DFT results

metathesis reaction BF$_3$ + BCl$_3$ → BClF$_2$ + BCl$_2$F in the gas phase / r2SCAN-D4//ωB97X-D3(BJ) (remark: not checked against measurements) / TS enthalpy at 298 K relative to separated reactants (singlet pathway, step 1 of 2) 52.6 kJ mol⁻¹
pair of neutral Pd and Pb atoms in vacuum, lowest electronic state found, relative to the separated-atom limit / scalar-relativistic LDA (remark: not checked against measurements) / V(r = 0.4 Å) 8340.9 eV / V(r = 0.45 Å) 5825.9 eV / V(r = 0.5 Å) 4203.6 eV / V(r = 0.6 Å) 2346.3 eV / V(r = 0.7 Å) 1356.0 eV / V(r = 0.8 Å) 802.5 eV
wurtzite GaN with Ca on 8.33% of the cation sites and Ti on 8.33% of the cation sites, (0001) film at -2% biaxial strain, one quasi-random Ga40Ca4Ti4N48 cell / r2SCAN+rVV10 / average Born effective charge of Ga perpendicular to the c axis 2.66 e / average cc component of the Born effective charge tensor of Ga 2.81 e / average Born effective charge of Ca perpendicular to the c axis 2.22 e / average cc component of the Born effective charge tensor of Ca 2.42 e / average Born effective charge of Ti perpendicular to the c axis 3.58 e / average cc component of the Born effective charge tensor of Ti 3.99 e
gas-phase DEA reaction NbOBr + e⁻ → NbBr⁻ + O / r2SCAN-D4//ωB97X-D3(BJ) (remark: not checked against measurements; a ground state's spin is unsure) / E$_{th}$ (thermochemical, 0 K) 6.28 eV
reaction Mo(CH2CHCH2)Cp(CO)2* → MoCp(CO)2* + CH2CHCH2* on Mo(110) precovered with 4.6 H per nm², lateral cell area: 1.75 nm² / RPBE//rev-vdW-DF2 (remark: a bond is so stretched that an adsorbate may be little more than its pieces; an adsorbed state may be short-lived; only an estimate, as no saddle converged) / transition-state energy relative to the adsorbed reactant 0.10 eV
bare Co(0001) surface, inhibitor layer of butylphosphonic acid (bound by BuPO3H2 → PC4H10O3* + ½ H2), 1.47 nm² surface unit cell, packing density 0.7 molecules/nm² / r2SCAN+rVV10 / mean surface-adsorbate P-Co bond length 2.69 Å / mean surface-adsorbate O-Co bond length 2.15 Å / mean Bader charge of the largest adsorbed fragment of a molecule -0.69 e / inhibitor-induced change in the dipole moment of the cell, relative to the uninhibited surface, positive if its positive end points away from the surface 0.69 e Å
bare Ru(0001), reaction [CHO2]* + HfCp(NMe2)3 → NMe2* + [CHO2]Hf(C5H5)(NMe2)2* (HfCp(NMe2)3 = (cyclopentadienyl)tris(dimethylamido)hafnium) at a full inhibitor layer of HCOOH (bound by HCOOH → CHO2* + ½ H2; 7.6 per nm²), less one molecule per cell,, 1.57 nm² cell, gas at 10 Pa / transition-state theory on r2SCAN+rVV10 (remark: not checked against measurements; with estimated vibrations) / log10(A / s⁻¹) for the reaction from the adsorbed state at 250 °C 8.4 / log10 of the first-order rate constant for reaction of the adsorbed species, in s⁻¹, at 250 °C -12.9
interstitial hydrogen in amorphous indium zinc oxide (In:Zn = 2:1), E$_F$ = E$_{CBM}$, μ = ½E(H$_2$) / HISS (remark: a learned potential made the glass; the activation energy is too high, to judge by measurements) / σ(E$_f$,min + E$_m$,LR) over samples, q = +1 0.08 eV